With r2SCAN, we obtain for a neutral La interstitial in La2Ru3CoGa4 [P-4m2] (30-atom cell) (remark: doubtful) an electronic density of states near the Fermi level (within about 0.4 eV) of 0.558 states/eV per atom, a spin polarisation near the Fermi level of -0.23 % and a cell spin magnetic moment of 2.467 μB.
Calculations on Zn substituting for Ni in SrNiO3 [Pm-3m] (1 in 8) with r2SCAN (remark: doubtful) yield an electronic density of states near the Fermi level (within about 0.4 eV) of 0.695 states/eV per atom, a spin polarisation near the Fermi level of -52.05 %, a cell spin magnetic moment of 2.001 μB and a largest local spin magnetic moment μ_spin of 0.773 μB.
Calculations on Rh2NiGa3 [P4/mmm] with HSE06 yield an electronic density of states near the Fermi level (within about 0.4 eV) of 0.303 states/eV per atom.
With PBEsol, we obtain for a manganese atom occupying a vanadium lattice site in V₂W [#227] (1-in-16 replacement) an electronic density of states near the Fermi level (within about 0.4 eV) of 0.823 states/eV per atom.
Calculations on a tungsten atom occupying a tantalum lattice site in TaNb₂Rh₃ [#123] (1-in-4 replacement) with optB88-vdW yield an electronic density of states near the Fermi level (within about 0.4 eV) of 0.795 states/eV per atom.
Calculations on CoNiPtSi₃ [#6] with HSEsol yield an electronic density of states near the Fermi level (within about 0.4 eV) of 0.161 states/eV per atom.
With PBEsol, we obtain for CsCl-type RhIn [Pm-3m] an electronic density of states near the Fermi level (within about 0.4 eV) of 0.508 states/eV per atom.
Calculations on neutral silicon on the germanium site (site 7 of 8) in Sn₃Si₅Ge₈ [#160] (48-atom host supercell) with PBEsol (remark: doubtful: it relaxed to a cell whose proportions differ from the given one's by over 8%) yield an electronic density of states near the Fermi level (within about 0.4 eV) of 0.090 states/eV per atom.
With HISS, we obtain for LuPt₂Si₂ [#129] an electronic density of states near the Fermi level (within about 0.4 eV) of 0.367 states/eV per atom.
Calculations on a neutral lanthanum interstitial in LaAu₆Si₂ [#123] (36-atom host supercell) with r2SCAN yield an electronic density of states near the Fermi level (within about 0.4 eV) of 0.338 states/eV per atom.
Calculations on a neutral carbon vacancy defect (site 6 of 7) in Hf₄Nb₂TiC₇ [#44] (28-atom host supercell) with PBEsol yield an electronic density of states near the Fermi level (within about 0.4 eV) of 0.243 states/eV per atom.
With r2SCAN, we obtain for a neutral Co vacancy in Fe3Co4Pt [I4/mmm] (32-atom cell) an electronic density of states near the Fermi level (within about 0.4 eV) of 0.572 states/eV per atom, a spin polarisation near the Fermi level of -57.32 %, a cell spin magnetic moment of 64 μB and a largest local spin magnetic moment μ_spin of 3.220 μB.
Calculations on PdNiAuIn₂ [#156] with PBEsol yield an electronic density of states near the Fermi level (within about 0.4 eV) of 0.468 states/eV per atom.
Calculations on Mg₂TiIn₃S₈ [#166] with HSEsol yield an electronic density of states near the Fermi level (within about 0.4 eV) of 0.001 states/eV per atom and a largest local spin magnetic moment μ_spin of 0.855 μB.
With PBEsol, we obtain for SrLaY₂Co [#123] an electronic density of states near the Fermi level (within about 0.4 eV) of 1.208 states/eV per atom.
With HSE06, we obtain for an aluminum atom occupying a gallium lattice site (site 1 of 3) in Zr₃Ga₅ [#63] (1-in-20 replacement) an electronic density of states near the Fermi level (within about 0.4 eV) of 0.296 states/eV per atom.
Calculations on Hf₃Rh₄In [#166] with HSE06 yield an electronic density of states near the Fermi level (within about 0.4 eV) of 0.507 states/eV per atom.
Calculations on Zr₄Ga₂BC [#10] with r2SCAN yield an electronic density of states near the Fermi level (within about 0.4 eV) of 0.453 states/eV per atom and a mixing energy relative to Zr₂GaC and Zr₂GaB in the R3̄m structure of 0.541 meV/atom.
With BEEF-vdW, we obtain for a neutral gallium vacancy defect (site 1 of 3) in Y₂RuPt₃Ga₄ [#115] (30-atom host supercell) an electronic density of states near the Fermi level (within about 0.4 eV) of 0.516 states/eV per atom.
Calculations on sudovikovite (PtSe₂) with r2SCAN+D3(BJ) (remark: doubtful) yield an electronic density of states near the Fermi level (within about 0.4 eV) of 0.228 states/eV per atom.
Calculations on Zr2TiMnS6 [R3] with PBEsol yield an electronic density of states near the Fermi level (within about 0.4 eV) of 0.499 states/eV per atom, a spin polarisation near the Fermi level of -18.34 % and a largest local spin magnetic moment μ_spin of 3.655 μB.
Calculations on Sc substituting for Nb in Nb3Au [Pm-3n] (1 in 24) with AM05 yield an electronic density of states near the Fermi level (within about 0.4 eV) of 1.128 states/eV per atom.
Calculations on a neutral Zr interstitial in HfZr2Cu [P4/mmm] (32-atom cell) with HSE06 yield an electronic density of states near the Fermi level (within about 0.4 eV) of 0.755 states/eV per atom.
With PBEsol, we obtain for In substituting for Zn in LaZnNiGe2 [I-4m2] (1 in 5) an electronic density of states near the Fermi level (within about 0.4 eV) of 0.287 states/eV per atom.